Calculated properties

| Formula | Space group | Functional | Remark | Result |
|---|---|---|---|---|
| zinc tin selenide (Zn₂SnSe₄) | I4̄, #82 | DFT (PBEsol) | doubtful | static dielectric constant 12.1 |
| Mg₃BN₃ | P6₃/m, #176 | DFT (PBEsol) | - | static dielectric constant 12.3 |
| Ca3SeSiC2 | Cmmm | DFT (PBEsol) | - | mean electron effective mass 0.27 m_e |
| cesium potassium palladium hydride (CsKPdH₂) | I4mm, #107 | r2SCAN meta-GGA | - | hole mass (harmonic mean over directions) 1.738 m_e |